With BLYP, we obtain for vacancy-ordered double perovskite cesium hexachlorotungstate(IV) a density of states within about 0.2 eV of the Fermi energy of 1.555 states/eV per atom. Calculations on ordered GaP0.875As0.125 in #216 with DFT (PBE) yield an average volume per atom of 21.2 A^3/atom. Calculations on As6B5In in #8 with HSE06@PBE yield a calculated direct gap Eg,dir of 1.709 eV. With DFT-LDA, we obtain for AsBrNaY in #160 (+2% biaxial (0001) strain at constant perpendicular cell length) a frequency of the lowest Γ-point optical mode (negative values denote imaginary frequencies) of 68.70 1/cm and a mean clamped-ion dielectric constant of 6.676. With MACE-MPA-0 (machine-learned potential), we obtain for CoNiPt2Si4 in #6 (remark: without LO-TO splitting) a highest Γ-point phonon frequency of 382 1/cm. Calculations on AlCuLa2 in #123 (-1.5% [001] uniaxial strain) with vdW-DF-cx yield an average volume per atom of 24.7 A^3/atom. Calculations on MoNbSi in #189 with PET-OMat-S (machine-learned potential) yield a GH of 112.1 GPa, a Hill-averaged Young's modulus of 285.2 GPa, a C11 of 361.3 GPa, a C12 of 136.8 GPa, a C13 of 146.1 GPa and a C33 of 299.7 GPa. With HSE06@PBE, we obtain for hexagonal tungstic oxide in #191 (at a pressure of 8 GPa) a calculated direct gap Eg,dir of 3.047 eV. When WO3 (P21/c) at ambient pressure is measured, the smallest direct gap is 3.5 eV (direct optical gap, photoelectrochemical). Calculations on ordered PtPdGe0.5Si0.5 in #8 (-1.2% [010] uniaxial strain) with DFT (r2SCAN) yield an average volume per atom of 15.9 A^3/atom. With MACE-MPA-0 (machine-learned potential), we obtain for C5HfNb3W in #160 a frequency of the lowest Γ-point optical mode (negative values denote imaginary frequencies) of -36.89 1/cm. Calculations on GaN6Sc5 in #12 ([001], [010] shear strain component = +3%) with DFT (PBE) (remark: doubtful: the gap is so narrow that the bands may be inverted) yield a hole eff. mass (directional harmonic avg.) of 0.364 m_e. Calculations on As3Ga2In4Sb3 in #38 with DFT (PBEsol) yield a lattice constant a of 16.37 Å, a b of 5.580 Å, a cell length c of 6.289 Å, a density of 6.872 g/cc, a mean distance to the closest neighbouring atom of 2.740 Å and a distance from gallium to the closest atom in its first coordination shell of 2.603 Å. Calculations on NbPdCo2Si4 in Pm (at 8 GPa) with DFT (PBEsol) yield an average volume per atom of 12.2 A^3/atom. Calculations on ordered Si0.625Ge0.375 in #215 (-2.4% biaxial strain parallel to (111)) with DFT (PBE) yield an average volume per atom of 20.7 A^3/atom. With GW (G0W0 from PBE), we obtain for wurtzite aluminum antimonide ([1-100], [0001] shear strain component = +4.5%) a calculated band gap of 1.49 eV. In experiments on unstrained AlSb (F-43m), the band gap is 1.65 eV (300 K). Calculations on anatase titania with DFT-LDA yield a me* of 0.54 m_e. Experiment gives it an electron mass of 1 m_e (anatase, smallest effective mass, slightly oxygen-deficient). With SevenNet-0 (machine-learned potential), we obtain for Mo2NbTi in #44 (-0.75% biaxial strain parallel to (001)) an average volume per atom of 16.5 A^3/atom. With DFT (r2SCAN), we obtain for a sheet of InSb3Te6 (remark: doubtful) a CBM depth below vacuum of 4.59 eV. Calculations on I2P2TaW in #187 with DFT-LDA yield a density of states within about 0.2 eV of the Fermi energy of 0.832 states/eV per atom. With DFT (PBEsol), we obtain for ordered Ga0.5Al0.5Sb in #160 (-4.5% [11-20] uniaxial strain) a mean lateral strain ε_lat of 1.100 %. Calculations on AlBSb2 in #160 with PET-OMAD-S (machine-learned potential) yield a C44 of 33.26 GPa, a ν (Hill average) of 0.265, an empirical Vickers hardness estimate of 5.486 GPa, a longitudinal acoustic velocity (polycrystalline average) of 4.747 km/s, a S-wave velocity of the polycrystalline material of 2.683 km/s and a Debye temperature from elastic constants of 311.8 K. Calculations on Ga2P2Sr in #194 with PET-OMAD-S (machine-learned potential) yield a C44 of 44.78 GPa, a ν (Hill average) of 0.197, a longitudinal acoustic velocity (polycrystalline average) of 5.215 km/s, a S-wave velocity of the polycrystalline material of 3.204 km/s and a Debye temperature from elastic constants of 376.6 K. Calculations on ordered CdSe0.5Te0.5 in #156 (+0.8% biaxial strain parallel to (0001)) with bond-order (force field) yield an average volume per atom of 31.0 A^3/atom. Calculations on ordered CdS0.5Se0.25Te0.25 in #156 (ordered P3m1 structure with 10% unlike-atom pairs) with r2SCAN+D3(BJ) (remark: doubtful: it includes the strain energy of another functional's geometry) yield a total energy with respect to the P3m1 configuration with 40% unlike-atom pairs of -2.644 meV/atom.